DFT results

HSE06 + spin-orbit coupling gives an AlAs0.5625P0.4375/GaAs0.5P0.5 heterostructure (substrate: AlAs0.5625P0.4375(001)) a CBM of GaAs0.5P0.5 relative to AlAs0.5625P0.4375 of 0.462 eV, a VBM of AlAs0.5625P0.4375 relative to GaAs0.5P0.5 of -0.567 eV, a theoretical energy gap of AlAs0.5625P0.4375 of 2.038 eV and a theoretical energy gap of GaAs0.5P0.5 of 1.932 eV.
r²SCAN+rVV10 predicts that Ta5Si3(211)/YOF(0001) (remark: this method failed a lab check: work of separation) has an interfacial work of separation of 0.85 J/m².
r²SCAN predicts that HfNi2Si2/3C-SiC(001) has an interfacial energy σ of 2.18 J/m².
r²SCAN+rVV10 gives RuAl(110) on Si3N4(10−10) (β-silicon nitride structure) (remark: this method failed its lab check) an interfacial work of separation of 2.77 J/m², a work of adhesion (capped at twice the metal surface energy) of 2.77 J/m² and a contact angle (CA) of 89 °.
r²SCAN predicts that HfB2/CdTe(110) has an interfacial energy σ of 1.86 J/m².
r²SCAN predicts that amorphous Ga0.9Y0.1O1.5 on monolayer WSe2 (remark: a learned potential made the glass; this method failed its lab check) has a dielectric film density of 4.998 g/cm^3 and an electronic contribution to the insulator's dielectric constant of 3.418.
r²SCAN with HSE06 band edges gives TiIr3/GaN(000-1) (remark: this method failed its lab check) a Schottky barrier Φn of 2.27 eV and a Schottky barrier Φp of 0.88 eV.
r²SCAN gives a-Zr0.8Ho0.2O1.9 on a 4H-SiC substrate (remark: a learned potential made the glass) a dielectric film density of 5.993 g/cm^3 and an electronic contribution to the insulator's dielectric constant of 4.384.
r²SCAN gives Rh2Si/Si(110), with S segregation an interfacial energy σ of -0.05 J/m².
dielectric-dependent PBE0 predicts that a-Zr0.6Pr0.4O1.8 on a ML WSe2 substrate (remark: a learned potential made the glass; this method failed its lab check; 4f levels left out) has a theoretical gate dielectric bandgap of 5.617 eV.
r²SCAN+rVV10 with HSE06 band edges predicts that I41/amd GdVO4(100) on F-43m InSb(110) (remark: 4f levels left out) has a VBM of GdVO4 relative to InSb of -4.06 eV and a CBM of GdVO4 relative to InSb of 0.31 eV.
r²SCAN+rVV10 gives Ti3InN(100)/GaP(110) (remark: this method failed a lab check: work of separation) an interfacial work of separation of 2.10 J/m².
r²SCAN+rVV10 gives KLuS2(10-14)/TeO3(01-12) an interfacial work of separation of 1.65 J/m², a shortest film–substrate distance of 1.69 Å and an interface dipole potential of -4.08 eV.
r²SCAN+rVV10 predicts that Fm-3m Ag(100) on P-43n Ag3PO4(110) (remark: this method failed a lab check: work of separation) has an interfacial work of separation of 1.46 J/m².
r²SCAN predicts that V3Pd/InGaP2(001) has an interfacial energy σ of -0.18 J/m².
r²SCAN gives a-Hf0.6Al0.4O1.8 on a Si substrate (remark: a learned potential made the glass; this method failed its lab check) a dielectric film density of 6.799 g/cm^3 and an electronic contribution to the insulator's dielectric constant of 3.499.
r²SCAN with HSE06 band edges gives VN on ZnTe(001) (remark: this method failed a lab check: a barrier's change between two contacts on one III–V crystal; this method failed a lab check: a barrier's change between two nitrides or other such compounds on Si or Ge) a Schottky barrier Φn of 1.66 eV and a Schottky barrier Φp of 0.30 eV.
r²SCAN+rVV10 with HSE06 band edges predicts that P-4m2 AlInP2(112) [zincblende (110)] on Pmc21 AlInN2(100) [wurtzite (11-20)] has a VBM of AlInP2 relative to AlInN2 of 0.64 eV and a CBM of AlInP2 relative to AlInN2 of 0.31 eV.
r²SCAN+rVV10 with HSE06 band edges predicts that Immm Nb3B4(001) on F-43m ZnSe(110) (remark: this method failed a lab check: a barrier's change between two metals on one substrate) has a Schottky barrier Φn of 0.76 eV and a Schottky barrier Φp of 1.58 eV.
r²SCAN+rVV10 with HSE06 band edges gives Fm-3m Yb(100) on I4/mcm Ba3SiO5(001) (remark: this method failed a lab check: a barrier's change between two metals on one substrate) a Schottky barrier Φn of 1.66 eV and a Schottky barrier Φp of 3.27 eV.
r²SCAN+rVV10 predicts that Sc2Te3(001)/RbLaS2(10-14) has an interfacial work of separation of 0.46 J/m², a shortest film–substrate distance of 2.50 Å and an interface dipole potential of 1.47 eV.
r²SCAN with HSE06 band edges predicts that LaCu2/InGaAs2(110) (remark: this method failed its lab check) has a Schottky barrier Φn of -0.07 eV and a Schottky barrier Φp of 0.59 eV.
r²SCAN+rVV10 predicts that BaS(100)/LiCl(100) has an interfacial work of separation of 0.34 J/m², a shortest film–substrate distance of 2.41 Å and an interface dipole potential of -0.75 eV.
r²SCAN+rVV10 with HSE06 band edges gives K2S3(110) with a cubic ZrO2(111) overlayer a VBM of ZrO2 relative to K2S3 of -2.50 eV and a CBM of ZrO2 relative to K2S3 of 0.13 eV.